Simulation summary

compound	space group	case	theory	remark	result	measured
ordered Hf0.5Ti0.5N	P2/m, monoclinic	neutral missing hafnium atom (site 2 of 2), 24-atom cell	DFT-PBEsol	-	average outward displacement of the defect's nearest neighbors 0.082 Å; displacement d_max of the most displaced host atom 0.087 Å	-
ordered InAs0.4Sb0.6	I-4m2, tetragonal	(100) slab, 6.9 Å film	DFT (LDA)	-	calculated direct band gap 0.371 eV	bulk InAs0.4Sb0.6 (alloy, F-43m): optical gap 0.1 eV (298 K, approximate composition of gap minimum; may be raised by Moss-Burstein shift, optical absorption)
Ga2NP	R3m, rhombohedral	(11-20) slab, 5.3 Å film	DFT-PBE	-	ionization potential 5.19 eV	-
CoNiSi4	R-3m, rhombohedral	neutral interstitial cobalt, 24-atom cell, from the pure elements	WC	doubtful: it includes the strain energy of another functional's geometry	formation energy 0.14 eV	-